DFT results

## MnFe4 [I4/mmm]
PBEsol results
density of states N(E) averaged over approximately E$_F$ ± 0.2 eV: 1.039 states/eV per atom
spin polarization near the Fermi level: 45.04 %
largest atomic spin magnetic moment: 2.210 μ_B

## CaPt$_2$AuO$_6$ [No. 12], B-on-O substitution (3-fold site), 1 out of 18
r2SCAN results
density of states N(E) averaged over approximately E$_F$ ± 0.4 eV: 0.196 states/eV per atom

## K$_2$PbSn$_2$Se$_4$ (010) surface [No. 12], 6.2 Å thick
PBEsol results
electron affinity χ: 3.4 eV

## ScCoIn5 [P4/mmm], neutral In vacancy (11-fold site), 28-atom cell
r2SCAN results
density of states N(E) averaged over approximately E$_F$ ± 0.4 eV: 0.454 states/eV per atom

## HfZrNb2Sn2 [I4mm], (100) surface, 8.0 Å film
HSE06 results
remark: doubtful: it includes the strain energy of another functional's geometry
surface energy: 2.1 J/m²

## Hf$_4$PtSe$_6$Te$_4$ [No. 156], neutral Pt antisite on the Se site (site 4 of 6), pure-element reservoirs, 45-atom supercell
MS-B86bl results
remark: doubtful: it includes the strain energy of another functional's geometry
formation energy E$_f$: 1.9 eV

## YCuMo$_2$O$_8$ [No. 2]
evGW0@r2SCAN results
remark: doubtful: the cell's symmetry or starting geometry may have kept it from a lower structure
calculated E$_g$: 1.7 eV

## PtN2 [Pa-3], Mn substituting for Pt, 12.5% Mn
LC-ωPBE results
calculated largest energy gap near the Fermi level: 6.033 eV
calculated energy gap between occupied and unoccupied states: 6.033 eV
total spin moment m$_s$ of the cell: 3 μ_B
largest atomic spin magnetic moment: 3.082 μ_B

## B$_4$PAsBi$_2$ [No. 160]
HSE06 results
V/N: 16 Å³/atom

## Au9In3Bi2Sb [R3]
r2SCAN results
V/N: 23 Å³/atom

## Mn$_2$CoAl$_2$B$_2$ (100) surface [No. 65], 5.7 Å thick
r2SCAN results
remark: doubtful: the cells may differ in a second way, such as a distortion that only some of them made, so their differences needn't come from the stated change
z$_{max}$ − z$_{min}$ of the slab's atomic positions: 4.814 Å

## La$_2$Pd$_3$AuP$_4$ [No. 115]
rev-vdW-DF2 results
density of states N(E) averaged over approximately E$_F$ ± 0.4 eV: 0.354 states/eV per atom